At the DFT-r2SCAN level, nitrogen trapped by the carbon vacancy in C1 Ti1 [Fm-3m, No. 225] (N in 6-fold Ti coordination) shows a N Bader charge of -1.69 e and a V_Bader(N) of 11.6 Å^3.